First-principles data

At the PBEsol on HSE06 geometries level, an N vacancy (charge +1; 4.0 Å into the Al0.25Ga0.75N from the interface at the Ga face (0001) of Al0.25Ga0.75N; nearest its centre are Ga at 1.9 Å, Al at 2.0 Å and Ga at 2.0 Å) in a stack of Al2O3 layer on the (0001) surface of Al0.25Ga0.75N (remark: atoms' shifts narrowly missed their lab check; one small model of the interface; the glass has partly ordered) shows a Ga 2p ΔBE due to the defect (initial state, single atom, r = 1.9 Å from the defect centre) of 0.80 eV, an Al 2p ΔBE due to the defect (initial state, single atom, r = 2.0 Å from the defect centre) of 1.05 eV, a Ga 2p ΔBE due to the defect (initial state, single atom, r = 2.0 Å from the defect centre) of 0.86 eV, an Al 2p ΔBE due to the defect (initial state, single atom, r = 2.1 Å from the defect centre) of 1.03 eV, a mean defect-induced chemical shift of the nitrogen 1s binding energy (initial state, 4 atoms, lower-valued of 2 environments at 3.1 Å from the defect centre) of 0.50 eV and a defect-induced initial-state N 1s binding-energy shift averaged over 2 atoms 3.1 Å from the defect center (higher-valued of 2 site types at that distance) of 0.57 eV. At the PBEsol on HSE06 geometries level, an O vacancy with added 2 H (charge +4; 2.3 Å into the amorphous In3GaZn2O8 from the interface; nearest its centre are In at 1.6 Å, O at 2.1 Å and O at 2.1 Å) in a stack of amorphous Al2O3 on amorphous In3GaZn2O8 (remark: atoms' shifts narrowly missed their lab check; one small model of the interface; includes a wider rearrangement of the stack; an unsure alignment; the passivant doesn't stay bonded at the defect; the defect has rebonded away from its first site) shows a Ga 2p ΔBE due to the defect (initial state, single atom, r = 4.8 Å from the defect centre) of 0.84 eV. At the PBEsol on HSE06 geometries level, an N vacancy (charge +1; 1.0 Å into the Al0.25Ga0.75N from the interface at the Ga face (0001) of GaN; nearest its centre are Ga at 2.0 Å, Ga at 2.0 Å and Ga at 2.0 Å) in a stack of fully strained Al0.25Ga0.75N epilayer on GaN(0001) (remark: atoms' shifts narrowly missed their lab check; one small model of the interface; the alloy is an ordered stand-in) shows a defect-induced ΔE_B(Ga 2p) (initial state, averaged over 4 atoms 2.0 Å from the defect center) of 0.94 eV, a defect-induced ΔE_B(N 1s) (initial state, averaged over 5 atoms 3.1 Å from the defect center) of 0.48 eV, a defect-induced ΔE_B(N 1s) (initial state, averaged over 7 atoms 3.2 Å from the defect center) of 0.46 eV and an Al 2p ΔBE due to the defect (initial state, single atom, r = 3.2 Å from the defect centre) of 0.33 eV.